When dilute-limit Ta incorporation in HfTi₂N₄ (Cmcm, no. 63) is calculated with r2SCAN meta-GGA, the solution energy of Ta is -4.13 eV, the enthalpy of solution of Ta at saturation is -0.73 eV and the change in crystal volume on incorporating a single tantalum impurity is 2.7 Å^3.
We ran r2SCAN meta-GGA on LaIr₄B₄ (P4₂/n, no. 86) and found that its compression modulus is 242 GPa.